First-principles data

NbWAl$_6$ intermetallic (P4/mmm), Zn$_\text{Al}$ center (next to 8 Al and 4 W), 8.33% Zn doping
functional: r²SCAN
density of states within about 0.4 eV of the Fermi energy: 0.277 states/eV per atom

CuZnSSe (P3m1), (11-20) surface, 7.6 Å film
functional: PBE
work function: 5.7 eV

titanium indium nitride Ti$_3$InN$_4$ (Pm$\bar{3}$m), neutral V$_\text{N}$ center (next to 2 In and 4 Ti), 32-atom supercell, referenced to the pure elements
functional: PBEsol
energy of formation: 1.2 eV

indium gallium aluminum nitride InGa$_4$AlN$_6$ (Cm), neutral In$_\text{Ga}$ center (site 4 of 4), 36-atom supercell, referenced to the pure elements
functional: PBEsol
energy of formation: 1.3 eV

MoAsF (R3m), nanosheet, 1L
functional: HSE06
calculated smallest direct gap: 2.220 eV

(100) Cu2Sb-type Fe$_2$As surface, slab thickness = 9.2 Å
functional: LDA
work function: 4.7 eV

(100) Li$_3$PS$_2$Se$_2$ surface (P$\bar{4}$2$_1$m), slab thickness = 6.2 Å
functional: LDA
ionization potential (IP): 5.9 eV

(100) orthorhombic TiNiSi surface, slab thickness = 12.3 Å
functional: PBEsol
work function: 4.6 eV

cadmium zinc sulfide CdZnS$_2$ (R3m), (11$\bar{2}$0)-oriented surface, slab thickness = 5.9 Å
functional: HSE06@PBE
calculated bandgap energy: 3.1 eV

Sn3CGe2 (P3m1), neutral Sn vacancy (next to 1 C), 24-atom cell
functional: vdW-DF-C09
density of states within about 0.4 eV of the Fermi energy: 0.326 states/eV per atom

NbNiSi (P42/mmc)
functional: MACE-MPA-0 (machine-learned potential)
VRH shear modulus G: 36.92 GPa
Hill-averaged Young's modulus: 102.1 GPa
second-order elastic constant C$_{11}$: 205.8 GPa
second-order elastic constant C$_{12}$: 160.6 GPa
second-order elastic constant C$_{13}$: 109.9 GPa
second-order elastic constant C$_{33}$: 166.9 GPa

RuCu$_2$Al$_6$ intermetallic (P$\bar{3}$m1), neutral V$_\text{Cu}$ center, 36-atom supercell, referenced to the pure elements
functional: PBEsol
energy of formation: 1.0 eV